Calculated properties

1. PbCaO2 (#15): DFT (r2SCAN) static k value 49.1
2. molybdenum dioxydifluoride (#146): DFT (r2SCAN) static k value 4.6
3. SrAlTcO6 (F-43m): DFT (PBEsol) static k value 26.3
4. BeNa3F5 (#129): DFT (r2SCAN) static k value 5.5